Computed values

## SiO2(101) (α-cristobalite, 4.9 single silanols/nm²), band of the O-H stretch of weakly hydrogen-bonded OH bonded to Si (the lower in wavenumber of 2 such; 2 modes per cell) at the reacting site before the step O-H* + HfCp2Me2 → O-Hf(C5H5)2Me* + CH4, 1.6 nm² per periodic cell
DFT-PBEsol results
remark: such values missed their lab check in r2SCAN+rVV10
intensity-weighted mean harmonic frequency: 3492 cm-1

## adsorbate-free Ru(0001), band of the symmetric stretch of H bonded to B and Ru (the lower in wavenumber of 2 such; one mode per cell) at the reacting site after the step BH3 → BH2* + H*, 1.0 nm² per periodic cell
DFT-PBEsol results
remark: such values missed their lab check in r2SCAN+rVV10; the product may have lower forms
harm. freq.: 1795 cm-1

## Si(100)-(2×1):H,OH (one of each per dimer, OH at the same end of every dimer in a row), band of the Si-O stretch of O bonded to Mo and Si (mixed with the Mo-O stretch of O bonded to Mo and Si; one mode per cell) at the reacting site before the step O-H* + O-MoO2Cl* → (O)2MoO2* + HCl (earlier: MoO2Cl2 binds at O-H and loses Cl as HCl), 1.2 nm² per periodic cell
r2SCAN+rVV10 results
harm. freq.: 559 cm-1
harmonic frequency of the deuterated isotopologue (D replacing H): 559 cm-1

## (0001) surface of β-Si3N4 bearing 6.0 NH2 and 6.0 NH per square nanometer, loss peak (mostly the scissor of NH2 bonded to Si) in the infrared difference spectrum (after less before, reacting groups only, field normal to the surface, 20 cm-1 line width) of the step N-H* + HfCl4 → N-HfCl3* + HCl, 1.5 nm² per periodic cell
r2SCAN+rVV10 results
remark: such values missed their lab check in r2SCAN+rVV10; the product may have lower forms
harm. freq.: 1532 cm-1